DFT results

BaBe2P2 in I4/mmm | AFQMC on cohesion (against r²SCAN) | correction by AFQMC to the cohesive energy: -0.06 eV per atom
BaPb2Cl6 in P-31m, #162 | AFQMC on cohesion (against r²SCAN) | correction by AFQMC to the cohesive energy: 0.11 eV per atom
Rb2TeS4 in C2, #5 | AFQMC on cohesion (against r²SCAN+rVV10) | correction by AFQMC to the cohesive energy: -0.08 eV per atom
GeAsSe in C2/m, #12 | AFQMC on cohesion (against r²SCAN+rVV10) | correction by AFQMC to the cohesive energy: -0.06 eV per atom
TlInSe2 in R-3m, #166 | AFQMC on cohesion (against r²SCAN+rVV10) | correction by AFQMC to the cohesive energy: -0.06 eV per atom
low-cristobalite GaPO4 | AFQMC on cohesion (against r²SCAN) | correction by AFQMC to the cohesive energy: -0.02 eV per atom
Ag2MgSiTe4 in I-42m | AFQMC on cohesion (against r²SCAN+rVV10) | correction by AFQMC to the cohesive energy: -0.13 eV per atom
Cd2OTe in I-42d, #122 | AFQMC on cohesion (against r²SCAN) | correction by AFQMC to the cohesive energy: 0.02 eV per atom
Al2Te2Se in Imm2 | AFQMC on cohesion (against r²SCAN) | correction by AFQMC to the cohesive energy: 0.09 eV per atom
K4ZnP2 in R-3m | AFQMC on cohesion (against r²SCAN) | correction by AFQMC to the cohesive energy: -0.05 eV per atom
MgSnN2 in Pna2_1, #33 | AFQMC on cohesion (against r²SCAN) | correction by AFQMC to the cohesive energy: 0.06 eV per atom
CdAl4P4Se in I-4, #82 | AFQMC on cohesion (against r²SCAN) | correction by AFQMC to the cohesive energy: 0.09 eV per atom
PbMg2Cl6 in P-31m, #162 | AFQMC on cohesion (against r²SCAN) | correction by AFQMC to the cohesive energy: 0.10 eV per atom
BaNb2O3(PO4)2 in R-3m | AFQMC on cohesion (against r²SCAN) | correction by AFQMC to the cohesive energy: -0.01 eV per atom
Rb4OBr2 in I4/mmm, #139 | AFQMC on cohesion (against r²SCAN+rVV10) | correction by AFQMC to the cohesive energy: -0.07 eV per atom
BaBe2N2 in I4/mcm, #140 | AFQMC on cohesion (against r²SCAN) | correction by AFQMC to the cohesive energy: -0.12 eV per atom